Calculated properties

Experimentally, In1 P1 (F-43m) has a band gap of 1.3 eV (p-type). When In1 P1 (+0.75% uniaxial deformation along [110]) is calculated with HSE06@PBE, the calculated electronic band gap is 1.20 eV.
When Hf1 O6 Pb2 Zr1 (space group Pmm2, no. 25) (biaxially strained by +2% in the (001) plane) is calculated with PBEsol, the calculated electronic band gap is 2.12 eV.
When PbZnTe2 (space group I4/mcm) is calculated with PBE (remark: doubtful: so small a gap may close between the k-points), the calculated electronic band gap is 0.03 eV.
When RuNiGeSi (space group Pm) (-3% biaxial strain in the (001) plane, other dimensions held) is calculated with LDA, the calculated electronic band gap is 0.00 eV.
We ran rev-vdW-DF2 on Si5CGe4 (space group R3m) (+3% uniaxial strain along [1-100], other dimensions held) and found that its calculated electronic band gap is 0.00 eV.
We ran PBE+D3(BJ) on ordered GaTe0.25Se0.75 (space group P3m1, no. 156) (biaxially strained by +2.4% in the (0001) plane) (remark: doubtful: the gap is so narrow that the bands may be crossed or inverted) and found that its calculated electronic band gap is 0.06 eV.
We ran LAK on Ba1 Fe2 S4 (space group I4/m, no. 87) (-1% uniaxial deformation along [001]) and found that its calculated electronic band gap is 0.00 eV.
When a 2D sheet of Br1 Cu1 (in the unit cell of CuI) is calculated with GFN1-xTB (tight binding), the calculated electronic band gap is 3.54 eV.
We ran revPBE on Cd1 Se4 Ti1 Zn1 (space group I-4, no. 82) (biaxially strained by +3% in the (001) plane) and found that its calculated electronic band gap is 0.98 eV.
Experimentally, Se1 Zn1 (F-43m) has a band gap of 2.8 eV (bulk). We ran HSE06+SOC on Se1 Zn1 and found that its calculated electronic band gap is 2.13 eV.
When O5 Ti1 W1 (space group C2, no. 5) (in the unit cell of HfWO5) is calculated with r2SCAN, the calculated electronic band gap is 2.13 eV.
When Ti4ZnPbC2 (space group P-6m2) is calculated with MS2, the calculated electronic band gap is 0.00 eV.
We ran WC on Nb1 Se4 Tl3 (space group I-43m, no. 217) (in the unit cell of Tl3VSe4) and found that its calculated electronic band gap is 1.93 eV.
We ran r2SCANh on Ge4 S1 Se1 Te2 (space group P1, no. 1) and found that its calculated electronic band gap is 1.10 eV.
When alpha-LiAlO2 (space group R-3m, no. 166) (biaxially strained by +1.2% in the (0001) plane) is calculated with LDA, the calculated electronic band gap is 6.06 eV.
We ran PBE on ordered Mg0.6Cd0.4O (space group I4/mmm, no. 139) (biaxially strained by +2.4% in the (100) plane) and found that its calculated electronic band gap is 0.69 eV.
We ran PBEsol on C2 V1 W1 (space group Pmm2, no. 25) (+2.4% shear deformation between [001] and [100]) and found that its calculated electronic band gap is 0.00 eV.
In experiments on SnO2 (P42/mnm), the band gap is 3.5 eV (approximate). We ran r2SCAN on anatase-type SnO2 (space group I41/amd, no. 141) and found that its calculated electronic band gap is 1.91 eV.
When Ga4 S1 Se2 Te1 (space group P3m1, no. 156) (ε_biax = +3% in the (0001) plane, all other strains zero) is calculated with r2SCAN+D4, the calculated electronic band gap is 0.61 eV.
When Ga1 In2 N4 Sc1 (space group Cm, no. 8) (biaxially strained by -1% in the (001) plane) is calculated with HSE06, the calculated electronic band gap is 2.10 eV.
When C2 Si1 W1 (space group P63mc, no. 186) is calculated with revTPSS, the calculated electronic band gap is 0.00 eV.
Experimentally, In (phase not stated) has a band gap of 0 eV (a metal, no gap). When In (space group Pm-3m, no. 221) is calculated with PBE, the calculated electronic band gap is 0.00 eV.
We ran HSE06@PBE on Al2 Ga1 In1 O6 (space group Cm, no. 8) and found that its calculated electronic band gap is 4.24 eV.
When CrTe2 (space group Pa-3) (no spin) is calculated with revPBE, the calculated electronic band gap is 0.00 eV.